| Compound | Symmetry | Theory | Dense L/S contrast of the mask [%] | Best focus (BF) difference between two pitches on the photomask [nm] |
|---|---|---|---|---|
| La5Sn3 | P63/mcm | Meep, on r2SCAN+rVV10 | 92.2 | 14.6 |